Computed values

hydrogen interstitial defect in a-Sn-Zn-O, Sn/Zn = 1/2 by HSE06 (remark: a learned potential made the glass; not checked against measurements; only 6 of 18 sites gave a value; in r2SCAN it would probably ionise first at some sites) => standard deviation over sites of the lowest single-hop barrier, charge -1, from H on metal to a hydroxyl 0.25 eV
pristine Mo(110), band of the bend of CH bonded to two C and three Mo (mixed with the bend of CH bonded to two C, Mo and Pt; the 3rd highest in wavenumber of 4 such; 2 modes per cell) at the reacting site after the step Pt(MeCp)Me3 → Pt(MeCp)Me2* + Me*, 1.1 nm² surface cell by r2SCAN+rVV10 (remark: not checked against measurements; other bonds also changed, which the equation doesn't show; the product may have lower forms) => out-of-plane IR intensity per cell 0.1 km/mol
α-cristobalite SiO2(101) with 4.9 single silanols per nm², band of the O-H stretch of OH bonded to Si (one mode per cell) at the reacting site after the step O-SiMe3* + SiCl4 → O-SiCl3* + SiMe3Cl (earlier: SiMe3(NMe2) binds at O-H and loses NMe2 as HNMe2), 1.6 nm² cell by PBEsol (remark: not checked against measurements; the product may have lower forms) => out-of-plane IR intensity per cell 44 km/mol
Sc_Al near the a-Al2O3/a-InGaZnO4 interface, interface 2, depth 0.5 Å into a-Al2O3, 4 oxygen neighbors by HISS (remark: one site in one model; shallow levels aren't counted) => thermodynamically stable charge state for all Fermi levels in the gap of amorphous InGaZnO4 0.00 e
reaction HCl + Al(OH)2(AsH2)(H2O) → AsH3 + AlCl(OH)2(H2O) in aqueous solution, undissociated solutes at 1 mol L⁻¹ in pure water, no explicit solvent molecules by DLPNO-CCSD(T)/CBS//B3LYP-D4 plus ωB97M-V/SMD solvation (remark: checked against only a few measurements) => reaction Gibbs energy ΔrG at 25 °C -122.3 kJ/mol
tetragonal rutile SnO2, (Ga(Sn) + Ta(Sn)) complex, charge +1, spin 1/2, about Cs symmetry, nucleus: Sn with 6 O at 2.03 to 2.21 Å, 2.21 Å from the atom with the most spin by r2SCAN on HSE06 geometries (remark: the isotropic part lacks core polarization) => a_iso(¹¹⁹Sn) 114 MHz, ¹¹⁹Sn dipolar hyperfine coupling T (A∥ = a_iso + 2T) 5.60 MHz
elementary step N(CH3)2* → CH3NCH2* + H* on D0₂₃-type ZrAl3(110) with Al termination by r2SCAN+rVV10//rev-vdW-DF2 (remark: not checked against measurements) => reaction energy with each species adsorbed separately 1.07 eV
amorphous In-Ga oxide (In:Ga = 1:5), Ga atom (bonded to 5 O; 2.49 Å from the defect) at an O vacancy with two H 4.2 and 7.2 Å away (charge +2; as one H on metal and a hydroxyl; the missing O was bonded to 3 Ga; the metals nearest to the vacant site are Ga at 1.9 Å, Ga at 2.2 Å, Ga at 2.3 Å, Ga at 3.0 Å and Ga at 3.0 Å) by r²SCAN (remark: not checked against measurements; a learned potential made the glass; without the cell's charged background, about 0.2 eV higher per unit of positive charge; with the core hole its sign may differ) => initial-state contribution to the Ga 1s binding energy shift from the average over Ga atoms in the defect-free film 0.14 eV, initial-state gallium 1s core-electron binding energy minus that of the same atom without the defect 0.51 eV
wurtzite-phase GaN(0001) capacitor with NiO2-terminated LaNiO3(001) top and bottom electrodes shorted together, 8 cation planes thick, cubic perovskite LaNiO3 strained to fit the film, single domain, at the interface that the polarization points away from by r2SCAN+rVV10 (remark: not checked against measurements; an electrode reconstructed; an interface reacted) => areal density of N-N bonds 2.3 per nm², shortest length of N-N bonds 1.10 Å, mean length of N-N bonds 1.10 Å
a-HfO2 (6.7 OH/nm²), surface Hf atom (bonded to 6 O, and to I of the adsorbate; 3.1 Å below the adsorbate-free surface's top heavy atom) beside intact adsorbed TiI4, surface coverage 0.84 nm⁻² by PBEsol ΔSCF on r2SCAN+rVV10 geometries (remark: its lab check passed, but had no case like this; one small patch, and a learned potential made the glass; less sure for a transition metal in a compound) => Hf 4f7/2 BE shift from the substrate signal 0.29 eV
the gas-phase reaction Mo(cyclo[CH2CHCHCHCHCHCH])(CO)2 + Si(OH)3(Si(OH)3) → Mo(cyclo[CH2CHCHCHCHCHCH])(Si(OH)3)2(CO)2, second reactant: a molecular model of an oxygen vacancy, which is an Si-Si bond; surface modeled: silica by ωB97X-D3(BJ) => entropy change of the reaction at 298 K and 1 bar -229.5 J/(mol K), ΣZPE(products) − ΣZPE(reactants) 13.3 kJ/mol
4H-SiC(0001):H, one H atom per outermost Si, reaction Si-H* + AlMe3 → Si-AlMe2* + CH4 (ligand exchange on a hydrogen-ended surface), cell area 0.98 nm² by RPBE//r2SCAN+rVV10 (remark: not checked against measurements; on the hexagonally stacked one of this polytype's two terraces) => adsorption energy E_ads of the reactant (negative = exothermic) 0.23 eV, reaction energy from separated reactants to separated products 0.11 eV, E(adsorbed products before desorption) − E(separated reactants) 0.21 eV, desorption energy E_des of the gaseous product -0.11 eV
amorphous indium gallium zinc oxide with an atomic ratio of In:Ga:Zn = 10:1:1, In atom (bonded to 5 O; 3.47 Å from the defect) at interstitial H (charge -1; as H on metal; nearest metals In at 1.7 Å, In at 2.0 Å, In at 3.1 Å, In at 3.5 Å and Ga at 3.7 Å) by LAK on r2SCAN geometries (remark: such values missed their lab check, which had only other elements; a learned potential made the glass; usually not the lowest form at this charge) => nuclear quadrupole interaction constant C_Q(¹¹⁵In) 296 MHz
zinc-blende GaSb, antimony monovacancy (V_Sb), q = +3, no scattering by free electrons or holes by PBEsol (partly with r2SCAN force constants) + T-matrix and Boltzmann transport (remark: the same calculation in r2SCAN missed its lab check on dopants that give free carriers; the defect's scattering is probably a little low; the host's gap nearly or wholly closes in this functional; a lower structure may have been missed; this charge state may not be the stable one) => defect concentration giving ΔκL/κL,0 = −10% at room temperature 1.3e+18 cm⁻³, defect concentration giving ΔκL/κL,0 = −50% at room temperature 2.2e+19 cm⁻³
a free-standing (100) film of 6 cation layers cut from non-polar orthorhombic (Pbcn) Hf0.5Zr0.5O2, indexed on a 4.9 × 5.7 × 5.2 Å cell, Hf and Zr in alternate planes, with 1 HF taken up on each face per 30 Å² cell by HSE06 on r2SCAN+rVV10 geometries (remark: not checked against measurements; sensitive to the arrangement of H; the k-mesh can miss a band edge) => energy from the valence band maximum to the vacuum level (average of both surfaces) 8.89 eV, average electron affinity (EA) of the top and bottom surfaces 2.83 eV, calculated Eg (counting any surface states) 6.1 eV
Hacac adsorbed on Ni/Si-terminated NiSi(010) (axes b < a < c), Hacac: acetylacetone (enol) by detailed balance with unit sticking on optB88-vdW//rev-vdW-DF2 (remark: the same calculation in rev-vdW-DF2 missed its lab check on binding energies) => log10 k_des (s⁻¹) at 200 °C -3.8, log10 k_des (s⁻¹) at 300 °C 0.3, log10 k_des (s⁻¹) at 400 °C 3.2
an α-In2Se3-type monolayer of AlGaSeTe2 (Te-Al-Se-Ga-Te from the bottom), the polar form is the one with its fourfold metal below, in the reversed form with its fourfold metal above, on the polar form's lattice by PBEsol with spin-orbit coupling (remark: not checked against measurements; the polar form is unstable) => zone-center VBM energy with the top-side vacuum level set to zero -4.041 eV, CBM energy at the M point referenced to the top-surface vacuum level -3.579 eV
a shorted capacitor of polar (Pca21) Hf0.5Zr0.5O2 (111) between Rh(111) electrodes, 6 cation planes thick, ordered alloy, fcc Rh strained to fit the film, abrupt single-domain model, polarization counted from cubic fluorite, with 1/2 O added for each outermost cation at its top interface, polarized away from the top interface by r2SCAN+rVV10 (remark: not checked against measurements; includes any change in the interface's reconstruction) => uncorrected ΔEox (stoichiometric → oxidised interface, vs. O2 at 0 K) -1.88 eV per O added
Si3Ge (space group P-4m2) in which As replaces 0.521% of the Si atoms (1.9×10²⁰ cm⁻³), ordered alloy, neutral dopants (periodic supercell), site neighbored by 2 Si and 2 Ge, pristine r2SCAN lattice, site symmetry mm2, spin-orbit coupling excluded by TASK on r2SCAN geometries (remark: not checked against measurements; another form is close in energy, and other methods may prefer it) => Fermi-surface band velocity as a fraction of the undoped band's, corrected for folding by the dopant superlattice 0.98, fraction of spectral weight remaining in the unfolded band at the Fermi surface (FS) 96 %, As contribution to the band at the Fermi level 1.5 %, percentage contribution of the replaced atom to the undoped band at the Fermi level 0.4 %
rhombohedral Bi2Se3 in R-3m, Mg(Bi) by HSE06 (remark: this method missed its lab check) => most positive stable charge state 0.00 e, lowest value of q among the stable charge states -1 e
reaction AlH3(N(CH3)3)* → AlH3* + N(CH3)3* on Al-terminated γ-TiAl(110) precovered with 3.7 CH3CH(CH3)O per nm², supercell area of 1.37 nm² by RPBE//rev-vdW-DF2 (remark: the layer rearranges into a higher form than its reference, and a lower one may exist; the search may have missed a lower arrangement of the layer; the barrier may be far too high, as the top wasn't joined to the reactant; no saddle, as the path falls straight to the products) => highest energy on the proposed pathway, relative to the vapour-phase reactant 1.85 eV
Si-C scission of SiF3-CH2NH2 by OH⁻ in water, modelling a low-k film before or after plasma exposure, explicit solvation by 3 further H2O, 1 mol dm⁻³ etchant, by an associative mechanism by ωB97M-V/SMD//B3LYP-D4 (remark: this method missed its lab check) => gas-phase electronic contribution to ΔG‡ at 25 °C 142.1 kJ/mol, continuum solvation term of the activation Gibbs energy ΔG‡ at 25 °C -38.2 kJ/mol, ΔZPVE term in ΔG‡ (25 °C) 1.4 kJ/mol, finite-temperature enthalpy correction to the Gibbs free energy barrier (without ZPVE) at 25 °C -2.8 kJ/mol, activation entropy term −TΔS‡ at 25 °C 6.3 kJ/mol
a free-standing (111) film of 6 cation layers cut from polar orthorhombic (Pca21) Hf0.5Zr0.5O2, polar axis c, Hf and Zr in alternate planes, with 1 × (OH⁻ added on the positive face and H⁺ added on the negative face), doped with 2 La for Hf and 1 O vacancy per 45 Å² cell, dopants in the middle layers by PBEsol on r2SCAN+rVV10 geometries (remark: not checked against measurements; the doped film is only metastable; sensitive to the arrangement of H; its sign can depend on which middle layer the dopants took) => vacuum-level step change ΔΔE_vac (doped minus undoped, positive minus negative side of the polarisation) 0.02 eV
free-standing (101)-oriented anatase TiO2 film (I41/amd, 6 cation layers thick), 2×1 cell, bare, 2 Ga_Ti + 1 V_O per 39 Å² cell, dopants in the second cation layer by r2SCAN+rVV10 (remark: not checked against measurements) => mean doping-induced bond-vector change in cation layer 1 from the dopant-side face 0.09 Å, mean doping-induced bond-vector change in cation layer 2 from the dopant-side face 0.55 Å, mean doping-induced bond-vector change in cation layer 3 from the dopant-side face 0.07 Å, mean doping-induced bond-vector change in cation layer 4 from the dopant-side face 0.02 Å, mean doping-induced bond-vector change in cation layer 5 from the dopant-side face 0.01 Å, mean doping-induced bond-vector change in cation layer 6 from the dopant-side face 0.00 Å